Computed values

* GeHf2O6 (C222), under biaxial strain of +1% in the (100) plane: PW91 average electron effective mass 0.67 m₀
* GeInO7ScSi (P1): GGA-PBEsol average electron effective mass 0.43 m₀
* M'-LuTaO4 (P2/c): r²SCAN average electron effective mass 2.03 m₀
* GeMgO6SiZn (R3), under biaxial strain of +1.5% in the (0001) plane: r²SCAN average electron effective mass 0.33 m₀
* AlO4ScZn (R3m), -3.6% (0001) biaxial strain, out-of-plane dimension fixed: r²SCAN average electron effective mass 0.46 m₀
* AsBa4Bi2PZn2 (Cm), under biaxial strain of +3% in the (001) plane: GGA-PBE average electron effective mass 0.71 m₀
* PbSiC2 (P3m1), on the lattice of SnSiC2: r²SCAN average electron effective mass 0.43 m₀
* NaLiH2 (P4/mmm), -2% biaxial strain in the (001) plane: GGA-PBE average electron effective mass 0.46 m₀
* AlO6Y3 (Cm), under biaxial strain of -1.2% in the (001) plane: GGA-PBE average electron effective mass 0.46 m₀
* AlGaN6Sc4 (C2/m): LDA (VWN) average electron effective mass 0.34 m₀
* N2OSiTi (Cc): GGA-PBE (remark: doubtful) average electron effective mass 3.12 m₀
* ZnGeO2 (Cmc21), on the lattice of SnGeO2: vdW-DF-cx average electron effective mass 0.69 m₀
* BaPbTi2O6 (Pmm2), +1.5% biaxial strain in the (001) plane: GGA-PBEsol (remark: doubtful) average electron effective mass 0.68 m₀
* Al2In2S3Se (Pm), under biaxial strain of +1.5% in the (010) plane: GGA-PBEsol (remark: doubtful) average electron effective mass 0.36 m₀
* cubic Br3CdCs: PBEsol+D3 average electron effective mass 0.15 m₀
* ilmenite KO3Sb, +4.5% shear deformation between [0001] and [11-20]: LDA average electron effective mass 0.43 m₀